AgIn2 [Fm-3m]
functional: Meep, on r2SCAN
dense-line contrast of the mask: 94.8 %
best focus (BF) difference between two pitches on the photomask: 18.9 nm

PrHg6 [P4/mmm]
functional: Meep, on r2SCAN
dense-line contrast of the mask: 94.7 %
best focus (BF) difference between two pitches on the photomask: 16.7 nm

Mo2GeAs [P-6m2]
functional: Meep, on r2SCAN
dense-line contrast of the mask: 93.5 %
best focus (BF) difference between two pitches on the photomask: 5.6 nm

MgRhBi [I4/mmm]
functional: Meep, on r2SCAN+rVV10
dense-line contrast of the mask: 93.1 %
best focus (BF) difference between two pitches on the photomask: 8.7 nm

ScIr3B4 [P63/m]
functional: Meep, on r2SCAN
dense-line contrast of the mask: 96.1 %
best focus (BF) difference between two pitches on the photomask: 5.8 nm

Rh13Ag3In14 [P4/mmm]
functional: Meep, on r2SCAN
dense-line contrast of the mask: 98.3 %
best focus (BF) difference between two pitches on the photomask: 6.0 nm

NbIr2B2 [R3m]
functional: Meep, on r2SCAN
dense-line contrast of the mask: 93.4 %
best focus (BF) difference between two pitches on the photomask: 7.7 nm

RhPdIn2 [Fm-3m]
functional: Meep, on r2SCAN+rVV10
dense-line contrast of the mask: 96.8 %
best focus (BF) difference between two pitches on the photomask: 5.8 nm

Mo2SiAs [P-6m2]
functional: Meep, on r2SCAN
dense-line contrast of the mask: 96.4 %
best focus (BF) difference between two pitches on the photomask: 5.4 nm

Sc2TaCo3 [Cmmm]
functional: Meep, on r2SCAN
dense-line contrast of the mask: 92.0 %
best focus (BF) difference between two pitches on the photomask: 11.6 nm

NiB [Cmcm]
functional: Meep, on r2SCAN
dense-line contrast of the mask: 98.5 %
best focus (BF) difference between two pitches on the photomask: 6.2 nm

ReOsGaGe2 [I4mm]
functional: Meep, on r2SCAN+rVV10
dense-line contrast of the mask: 95.4 %
best focus (BF) difference between two pitches on the photomask: 4.8 nm

NiRhIn2 [Fm-3m]
functional: Meep, on r2SCAN+rVV10
dense-line contrast of the mask: 92.6 %
best focus (BF) difference between two pitches on the photomask: 6.4 nm

TiPt2Zn [Fm-3m]
functional: Meep, on r2SCAN
dense-line contrast of the mask: 92.7 %
best focus (BF) difference between two pitches on the photomask: 10.7 nm

Hf2IrAl3 [Ama2]
functional: Meep, on r2SCAN
dense-line contrast of the mask: 95.4 %
best focus (BF) difference between two pitches on the photomask: 5.4 nm

Ir3Ge2Te [Pnma]
functional: Meep, on r2SCAN
dense-line contrast of the mask: 94.5 %
best focus (BF) difference between two pitches on the photomask: 5.4 nm

ScW2B6 [R-3m]
functional: Meep, on r2SCAN
dense-line contrast of the mask: 97.6 %
best focus (BF) difference between two pitches on the photomask: 5.6 nm